Computed values

PBE0-D3(BJ) predicts that the gas-phase reaction Pt(CO)3(PH3) → Pt(CO)2(PH3) + CO has a Pt-C bond length to the leaving ligand in the reactant of 1.932 angstrom, a total Mayer-Wiberg bond order to the leaving ligand of 0.74, a relaxed force constant (1/compliance constant) of the scissile bond of 241 N/m, an atoms-in-molecules (AIM) charge on the leaving ligand in the reactant of -0.13 e and an electronic dissociation energy with fragments kept at their geometries in the reactant of 175 kJ/mol.
PBE0-D3(BJ) predicts that the gas-phase reaction Pt(C2H4)(CO)3 → Pt(C2H4)(CO)2 + CO has a Pt-C bond length to the leaving ligand in the reactant of 1.949 angstrom, a total Mayer-Wiberg bond order to the leaving ligand of 0.71, a relaxed force constant (1/compliance constant) of the scissile bond of 195 N/m, an atoms-in-molecules (AIM) charge on the leaving ligand in the reactant of -0.12 e and an electronic dissociation energy with fragments kept at their geometries in the reactant of 145 kJ/mol.